According to DFT (r2SCAN), the Σ27 (552)[1-10] symmetric tilt grain boundary in bcc Fe (remark: r2SCAN probably overstates its magnetism) has a shortest distance between two iron atoms of 2.32 Å.